Calculated properties

Crystal; Symmetry; Case; Method; Result; expt.
hexagonal HfZr2; #191; -1.5% biaxial strain in (0001), no Poisson relaxation; DFT-r2SCAN; "mean NN distance 2.941 Å; shortest Zr–neighbor distance in the first coordination shell 2.848 Å; distance from Zr to its farthest first-shell neighbor 3.249 Å"; -
orthorhombic copper germanium sulfide; #36; -; PET-OMat-S (machine-learned potential); "GH 32.20 GPa; modulus of elasticity (Hill average) 84.21 GPa; VRH Poisson's ratio 0.307; longitudinal wave speed cL in a polycrystal 5.152 km s⁻¹; speed of sound (shear waves, polycrystal) 2.716 km s⁻¹; Debye temperature from elastic constants 340.3 K"; "Cu2GeS3 (Cc): Debye temperature = 254 K (300 K); Cu2GeS3 (high-temperature cubic, F-43m): longitudinal speed of sound = 5.66 km/s (polycrystal, ultrasonic)"
monoclinic InNTi2; #12; -; DFT-r2SCAN; N(E) within ~0.4 eV of EF 0.559 states/eV per atom; -
tetragonal ordered Sc0.875In0.125N; #139; -; DFT-r2SCAN; me* 0.28 m₀; -
orthorhombic CuO2SSi; #26; -; r2SCAN+D3(BJ); net magnetic moment μ 0.08 μB/atom; -
tetragonal AlIn2Sc; #123; in the YIn2Al lattice; optB88-vdW; N(E) within ~0.2 eV of EF 0.521 states/eV per atom; -
trigonal Mo3Se4Te2; #164; -; vdW-DF2; N(E) within ~0.2 eV of EF 0.613 states/eV per atom; -
orthorhombic CHf3N3Ti; #47; -; DFT-r2SCAN; volume 11.3 Å^3/atom; -